First-principles data

Crystal; Space group; System; Method; Remark; Result
m-ZrO₂; -; titanium-on-zirconium substitution paired with the fluorine interstitial, lowest formation energy configuration for each q; DD-r2SCAN; not checked against measurements; "lowest principal value of the force dipole tensor at defect charge q = -1, Fermi level at the top of the valence band (positive when it dilates the crystal) -7.3 eV; P2 (principal elastic dipole components ordered P1 ≤ P2 ≤ P3, positive = expansive), q = -1, EF = E_VBM -4.7 eV; maximum eigenvalue of the elastic dipole tensor Pij for q = -1 and EF = E_VBM (positive = expansive) -0.4 eV"
4H-SiC; P6₃mc, hexagonal; silicon-on-carbon antisite defect paired with a carbon vacancy, lowest formation energy configuration for each q; DFT-r2SCAN; not checked against measurements; "lowest principal value of the force dipole tensor at defect charge q = +2, Fermi level at the top of the valence band (positive when it dilates the crystal) 13.3 eV; P2 (principal elastic dipole components ordered P1 ≤ P2 ≤ P3, positive = expansive), q = +2, EF = E_VBM 22.0 eV; maximum eigenvalue of the elastic dipole tensor Pij for q = +2 and EF = E_VBM (positive = expansive) 26.8 eV"
ordered Hf₀.₅Zr₀.₅O₂; Pc, monoclinic; gallium-on-hafnium substitution paired with a silicon-on-hafnium substitution, ordered alloy, ground-state structure in each charge state; DFT-HSE06; not checked against measurements; "lowest principal value of the force dipole tensor at defect charge q = -1, Fermi level at the top of the valence band (positive when it dilates the crystal) -8.9 eV; P2 (principal elastic dipole components ordered P1 ≤ P2 ≤ P3, positive = expansive), q = -1, EF = E_VBM 8.2 eV; maximum eigenvalue of the elastic dipole tensor Pij for q = -1 and EF = E_VBM (positive = expansive) 14.1 eV"
diamond cubic Si; Fd-3m; Se on Si's site next to Sn on Si's site, in its lowest form at each charge; DFT-r2SCAN; -; "lowest principal value of the force dipole tensor at defect charge q = +1, Fermi level at the top of the valence band (positive when it dilates the crystal) 7.6 eV; P2 (principal elastic dipole components ordered P1 ≤ P2 ≤ P3, positive = expansive), q = +1, EF = E_VBM 11.2 eV; maximum eigenvalue of the elastic dipole tensor Pij for q = +1 and EF = E_VBM (positive = expansive) 11.2 eV"
ZnO; -; silver-on-zinc substitution paired with an indium-on-zinc substitution, lowest formation energy configuration for each q; DFT-HSE06; not checked against measurements; "lowest principal value of the force dipole tensor at defect charge q = +1, Fermi level at the top of the valence band (positive when it dilates the crystal) 9.8 eV; P2 (principal elastic dipole components ordered P1 ≤ P2 ≤ P3, positive = expansive), q = +1, EF = E_VBM 13.0 eV; maximum eigenvalue of the elastic dipole tensor Pij for q = +1 and EF = E_VBM (positive = expansive) 17.5 eV"
cubic ZnS; -; aluminum-on-zinc substitution paired with an aluminum-on-zinc substitution, lowest formation energy configuration for each q; DFT-r2SCAN; not checked against measurements; "lowest eigenvalue of the elastic dipole tensor in charge state 0 (positive for lattice expansion) -1.4 eV; second-largest principal component of the elastic dipole tensor for charge state 0 (positive if the defect expands the lattice) 1.6 eV; P1 in the 0 charge state (elastic dipole principal values ordered P1 ≥ P2 ≥ P3, positive for dilatation of the crystal) 1.9 eV"
GaN; -; cadmium-on-gallium substitution paired with a germanium-on-gallium substitution, lowest formation energy configuration for each q; HSEsol; not checked against measurements; "lowest eigenvalue of the elastic dipole tensor in charge state 0 (positive for lattice expansion) 8.3 eV; second-largest principal component of the elastic dipole tensor for charge state 0 (positive if the defect expands the lattice) 8.5 eV; P1 in the 0 charge state (elastic dipole principal values ordered P1 ≥ P2 ≥ P3, positive for dilatation of the crystal) 9.7 eV"
hexagonal La₂O₃; -; germanium-on-lanthanum substitution paired with an oxygen self-interstitial, lowest formation energy configuration for each q; DD-r2SCAN; "the pair may not be bound; not checked against measurements"; "lowest principal value of the force dipole tensor at defect charge q = +1, Fermi level at the top of the valence band (positive when it dilates the crystal) -12.5 eV; P2 (principal elastic dipole components ordered P1 ≤ P2 ≤ P3, positive = expansive), q = +1, EF = E_VBM -5.8 eV; maximum eigenvalue of the elastic dipole tensor Pij for q = +1 and EF = E_VBM (positive = expansive) 5.3 eV"
alpha-Al2O3; R-3c; Ge on Al's site next to Mg on Al's site, in its lowest form at each charge; DD-r2SCAN; not checked against measurements; "lowest eigenvalue of the elastic dipole tensor in charge state 0 (positive for lattice expansion) 7.5 eV; second-largest principal component of the elastic dipole tensor for charge state 0 (positive if the defect expands the lattice) 9.0 eV; P1 in the 0 charge state (elastic dipole principal values ordered P1 ≥ P2 ≥ P3, positive for dilatation of the crystal) 9.0 eV"
Si₂N₂O; Cmc2₁, orthorhombic; aluminum-on-silicon substitution paired with a fluorine-on-oxygen substitution, lowest formation energy configuration for each q; DD-r2SCAN; not checked against measurements; "lowest eigenvalue of the elastic dipole tensor in charge state 0 (positive for lattice expansion) 2.9 eV; second-largest principal component of the elastic dipole tensor for charge state 0 (positive if the defect expands the lattice) 6.5 eV; P1 in the 0 charge state (elastic dipole principal values ordered P1 ≥ P2 ≥ P3, positive for dilatation of the crystal) 7.5 eV"
GaAs; -; arsenic-on-gallium antisite defect paired with a nitrogen-on-arsenic substitution, lowest formation energy configuration for each q; DFT-HSE06; -; "lowest eigenvalue of the elastic dipole tensor in charge state 0 (positive for lattice expansion) -14.5 eV; second-largest principal component of the elastic dipole tensor for charge state 0 (positive if the defect expands the lattice) -14.5 eV; P1 in the 0 charge state (elastic dipole principal values ordered P1 ≥ P2 ≥ P3, positive for dilatation of the crystal) 4.4 eV"
rock-salt ZrN; Fm-3m; Pd on Zr's site; DFT-r2SCAN; not checked against measurements; "minimum principal component of the elastic dipole tensor (positive = expansive) 2.7 eV; intermediate eigenvalue of the elastic dipole tensor (positive for lattice expansion) 4.0 eV; maximum eigenvalue of the elastic dipole tensor Pij (positive = expansive) 6.0 eV"
Ge; -; germanium vacancy paired with the fluorine interstitial, lowest formation energy configuration for each q; DFT-r2SCAN; -; "lowest principal value of the force dipole tensor at defect charge q = +1, Fermi level at the top of the valence band (positive when it dilates the crystal) -6.8 eV; P2 (principal elastic dipole components ordered P1 ≤ P2 ≤ P3, positive = expansive), q = +1, EF = E_VBM -2.2 eV; maximum eigenvalue of the elastic dipole tensor Pij for q = +1 and EF = E_VBM (positive = expansive) 7.5 eV"
bixbyite Y₂O₃; -; hafnium-on-yttrium substitution paired with a silicon-on-yttrium substitution, lowest formation energy configuration for each q; DFT-r2SCAN; "the supercell may bias an open shell's anisotropy; not checked against measurements"; "lowest principal value of the force dipole tensor at defect charge q = -1, Fermi level at the top of the valence band (positive when it dilates the crystal) -10.1 eV; P2 (principal elastic dipole components ordered P1 ≤ P2 ≤ P3, positive = expansive), q = -1, EF = E_VBM 2.2 eV; maximum eigenvalue of the elastic dipole tensor Pij for q = -1 and EF = E_VBM (positive = expansive) 3.7 eV"
InP; -; nitrogen-on-phosphorus substitution paired with a phosphorus vacancy, lowest formation energy configuration for each q; DFT-HSE06; -; "lowest principal value of the force dipole tensor at defect charge q = +3, Fermi level at the top of the valence band (positive when it dilates the crystal) -0.3 eV; P2 (principal elastic dipole components ordered P1 ≤ P2 ≤ P3, positive = expansive), q = +3, EF = E_VBM 0.3 eV; maximum eigenvalue of the elastic dipole tensor Pij for q = +3 and EF = E_VBM (positive = expansive) 4.3 eV"
diamond (C); -; aluminum at a substitutional site paired with a carbon self-interstitial, lowest formation energy configuration for each q; DFT-r2SCAN; -; "lowest principal value of the force dipole tensor at defect charge q = -2, Fermi level at the top of the valence band (positive when it dilates the crystal) 33.7 eV; P2 (principal elastic dipole components ordered P1 ≤ P2 ≤ P3, positive = expansive), q = -2, EF = E_VBM 46.0 eV; maximum eigenvalue of the elastic dipole tensor Pij for q = -2 and EF = E_VBM (positive = expansive) 97.3 eV"